Y-doped antipolar orthorhombic Pbca HfO2 with 6.25% Y on the cation sites and 1.56% charge-compensating O vacancies on the O sites (zero external stress, random alloy modelled by one Hf30Y2O63 SQS) was studied in DFT-r2SCAN (remark: not checked against measurements), where its energy relative to the polar orthorhombic Pca2_1 phase equals -11.8 meV per formula unit.
Within r²SCAN+rVV10, Sc-doped tetragonal (P42/nmc) Hf0.5Zr0.5O2 with Sc on 18.8% of cation sites and compensating vacancies on 4.69% of O sites (zero external stress, random alloy modelled by one Hf13Zr13Sc6O61 SQS) (remark: this method missed its lab check; the polar phase is strongly distorted; a more distorted form of the stress-free polar phase is lower; the tetragonal cell is distorted, and is tetragonal only on average; nearer to cubic than to tetragonal) is found to have an energy relative to the polar orthorhombic Pca2_1 phase of -33.6 meV per formula unit.